* CdAsCl (space group P2₁/m, No. 11): r2SCAN+rVV10 mean Bader basin volume (Cd) 20.9 Å³, mean Bader basin volume (As) 26.5 Å³, mean Bader basin volume (Cl) 26.3 Å³
* V14FeRu (space group P4/mmm): r2SCAN mean Bader basin volume (V) 12.3 Å³, mean Bader basin volume (Fe) 15.9 Å³, mean Bader basin volume (Ru) 19.8 Å³